Computed values

With r²SCAN+U, we obtain for V3YSr8O16 (space group #83) a net magnetization of 0.00 Bohr magnetons per atom. Calculations on MgCaO2 (space group #10) with r2SCAN yield a net magnetization of 0.00 Bohr magnetons per atom.